ordered Ge₀.₁Si₀.₉ (I4̄) / DFT-LDA / computed VBM–CBM gap: 0.43 eV
HfSn₃O₈ (I4̄2m) / GW (G₀W₀@r2SCAN) / computed VBM–CBM gap: 3.51 eV
K2AuBr4 (P4/mmm) / DFT (PBEsol) (remark: doubtful: a missing or small moment may come from starting with too little spin, or none) / computed VBM–CBM gap: 0.00 eV
Cd₃Zn₃S₅Se (P3m1) / hybrid DFT (HSE06) / computed VBM–CBM gap: 2.28 eV
RbAsS₂ (Cc), -1% equibiaxial strain in (010) / TPSS / computed VBM–CBM gap: 2.12 eV
NbMoB2 (Amm2) / hybrid DFT (HSE06) / computed VBM–CBM gap: 0.00 eV
AgBiOTe (P4/nmm), under +2.25% shear between [001] and [110] / hybrid DFT (HSE06) / computed VBM–CBM gap: 0.62 eV
Mg2RuGa3 (R-3m), -1% biaxial strain in the (0001) plane / r2SCAN+D3(BJ)+SOC / computed VBM–CBM gap: 0.00 eV
HgGePAs (I2₁2₁2₁) / hybrid DFT (HSE06) / computed VBM–CBM gap: 0.21 eV
Li₅Cu (P4/mmm), constrained to the Ag₅Cu lattice / hybrid DFT (HSE06) / computed VBM–CBM gap: 0.00 eV
Ca₂TlIO₆ (R3) / hybrid DFT (HSE06) / computed VBM–CBM gap: 3.88 eV
LaIrH6 (R-3m), -1.2% biaxial strain in the (11-20) plane / LDA+SOC / computed VBM–CBM gap: 2.09 eV